Calculated properties

At the r2SCAN+rVV10 level, KMgAlF6 (Imma) (remark: without LO-TO splitting) shows a highest-frequency Γ mode without LO–TO splitting of 663 cm^-1.

At the r2SCAN level, Cs2SrGeO4 (Pmn21) (remark: without LO-TO splitting) shows a highest-frequency Γ mode without LO–TO splitting of 785 cm^-1.